α-alumina in R$\bar{3}$c, $\mathrm{Cl_{O}}$-$\mathrm{O_{i}}$ pair, charge 0, spin 1/2, about C1 symmetry, nucleus: O with 4 Al at 1.78 to 2.03 Å, 2.2 Å from the atom with the most spin by DD-PBE0 on HSE06 geometries (remark: this charge is never the stable one) -> isotropic ¹⁷O hyperfine coupling a -23.6 MHz, axial ¹⁷O hyperfine coupling b (A∥ = a + 2b) -5.77 MHz, quadrupole coupling eQVzz/h of ¹⁷O 1.99 MHz, net spin on the atom (in its Voronoi cell) 0.031 electrons
m-hafnium oxide, $\mathrm{Cd_{Hf}}$ defect, charge -1, spin 1/2, about C1 symmetry, nucleus: O with 3 Hf at 2.07 to 2.15 Å, 2.39 Å from the atom with the most spin by PBEsol on HSE06 geometries (remark: this charge is never the stable one) -> isotropic ¹⁷O hyperfine coupling a -20.6 MHz, axial ¹⁷O hyperfine coupling b (A∥ = a + 2b) -33.2 MHz, quadrupole coupling eQVzz/h of ¹⁷O -2.94 MHz, net spin on the atom (in its Voronoi cell) 0.213 electrons